Calculations on an N atom (in C2H6N; bonded to 2 C, and to 2 Pt of the surface) of the adsorbed product of the step Hf(NMe2)4 → Hf(NMe2)3* + NMe2* on Pt(111) (clean surface) (surface coverage 0.94 nm⁻²) with r²SCAN+rVV10 (remark: the program warned about the relaxation's electronic state; the product may have lower forms) yield a d(N–C) of 1.47 Å, a shortest N(adsorbate)–Pt(surface) bond length of 2.09 Å, a largest N(adsorbate)–Pt(surface) bond distance of 2.12 Å and a vertical position with respect to the top non-H surface atom prior to adsorption of 1.8 Å.
Calculations on an N atom (in C4H13N2OTi; bonded to 2 C and Ti; one of 2 alike) of the adsorbed product of the step O-Ti(NMe2)3* + OH → O-Ti(NMe2)2(OH)* + NMe2 (earlier: Ti(NMe2)4 binds at O-H and loses NMe2 as HNMe2) on hydroxylated anatase TiO2(001), with 4.7 terminal OH per nm² (coverage 0.78 per nm²) with r²SCAN+rVV10 (remark: the real surface's full reconstruction is left out; the product may have lower forms) yield a d(N–C) of 1.45 Å, a d(N–Ti) of 1.90 Å and a vertical position with respect to the top non-H surface atom prior to adsorption of 2.2 Å.
Calculations on an N atom (in C2H6N; bonded to 2 C, and to Si of the surface) of the adsorbed product of the step Ti(NMe2)4 → Ti(NMe2)3* + NMe2* on clean Si(100)-p(2×2) surface with asymmetric dimers (surface coverage 0.85 nm⁻²) with r²SCAN+rVV10 (remark: the product may have lower forms) yield a d(N–C) of 1.45 Å, a N–Si bond length to the surface of 1.74 Å and a vertical position with respect to the top non-H surface atom prior to adsorption of 1.4 Å.